With PET-MAD-S 1.6 (machine-learned potential), we obtain for TaMoN2 in P-6m2 an elastic constant C44 of 141.7 GPa.

Calculations on TiCoF6 in Fm-3m with DFT (r2SCAN) (remark: not the ground state) yield a spin polarisation near the Fermi level of -100 % and a largest spin moment on one atom of 2.661 μB.

With DFT (PBEsol), we obtain for NaAgH2O2 in Pma2 (+2.4% biaxial strain in the (010) plane) an electron effective mass of 0.66 m_e.

With r²SCAN+SOC, we obtain for Cu3Au-type Rh3Hf ((001) in-plane biaxial strain of -3.6%) a density of states within about 0.2 eV of the Fermi level of 0.835 states/eV per atom, a mean Fermi velocity of 4.552 10⁵ m/s, an energy relative to the unstrained cell of 48.44 meV/atom and a mean in-plane stress, positive in tension of -15.01 GPa.

Calculations on V6Zn2CSe in P4/mmm with MACE-MPA-0 (machine-learned potential) yield a lowest optical phonon at the zone centre (negative if imaginary) of -185.4 cm⁻¹.

Calculations on wurtzite gallium phosphide in P6_3mc (+3% biaxial strain in (0001), no Poisson relaxation) with DFT (PBE) yield a mean distance to the nearest neighbour of 2.414 Å, a shortest distance from Ga to its first shell of neighbours of 2.414 Å and a longest distance from Ga to its first shell of neighbours of 2.437 Å.

With MACE-MPA-0 (machine-learned potential), we obtain for As2Sn2O7 in Fd-3m a formation energy of -1.3 eV/atom.

With rSCAN, we obtain for ZnAu in P6_3/mmc a density of states within about 0.2 eV of the Fermi level of 0.240 states/eV per atom.

With DFT (PBE), we obtain for a sheet of platinum ditelluride a lowest optical phonon at the zone centre (negative if imaginary) of 125.4 cm⁻¹.

With DFT (PBEsol), we obtain for MoWO6 in P4cc (+1% biaxial strain in (001), no Poisson relaxation) (remark: doubtful) a hole mass (harmonic mean over directions) of 4.757 m_e.

Calculations on B2 RuAl in Pm-3m with DFT (PBE) (remark: without LO-TO splitting) yield a highest zone-center phonon of 308 cm-1.

Calculations on SnGeSi10 in Cm (shear strain of +2.25% between the [001] and [010] directions) with PET-OMat-S (machine-learned potential) yield an energy relative to the unstrained cell of 1.886 meV/atom and a shear stress of 1.241 GPa.

Calculations on Hf2GeO6 in P-3m1 with DFT (r2SCAN) yield a calculated band gap of 2.7 eV.

With PET-MAD-S 1.6 (machine-learned potential), we obtain for SnIr2Li in Fm-3m a formation energy of -0.2 eV/atom.

Calculations on ZrTi2VSi4 in Pmmm (at 10 GPa) with DFT (PBEsol) yield a longest distance from Ti to its first shell of neighbours of 2.877 Å and a change in volume of -5.957 %.

Calculations on α-quartz germanium dioxide with DFT (PBEsol) (remark: doubtful) yield an energy relative to the P6222 structure of -85.92 meV/atom.

Calculations on In4TeSeS2 in P3m1 with DFT (LDA) (remark: doubtful: the gap is so narrow that the bands may be crossed or inverted) yield a calculated band gap of 0.1 eV.

Calculations on Ag7NaO4 in R-3m (keeping the CuAg7O4 lattice) with DFT (r2SCAN) yield an electron effective mass of 0.86 m_e.

With GW (G₀W₀@PBEsol), we obtain for AlScN2 in P3m1 (under an applied pressure of 4 GPa) a calculated band gap of 4.2 eV.

With DFT (PBE), we obtain for zincblende aluminum arsenide in F-43m (-1.2% strain applied along the [001] axis) an electron effective mass of 0.33 m_e. Experimentally, unstrained AlAs (F-43m) has an electron mass of 0.35 m_e (density-of-states, approximate).

With DFT (r2SCAN), we obtain for TiW2Si3 in Cm a density of 9.511 g/cm³, a mean distance to the nearest neighbour of 2.540 Å, a lattice constant a of 9.011 Å, a lattice constant b of 3.294 Å, a lattice constant c of 6.071 Å and a β of the conventional cell of 104.5 °.

With PET-OMat-S (machine-learned potential), we obtain for Na2MnCoAs2 in P-4m2 a lowest optical phonon at the zone centre (negative if imaginary) of 107.9 cm⁻¹.

With SevenNet-0 (machine-learned potential), we obtain for TaMgO3 in Pm-3m a bulk modulus of 198 GPa.

With DFT (PBEsol), we obtain for NiPdCo in P3m1 a volume of 12 Å³/atom.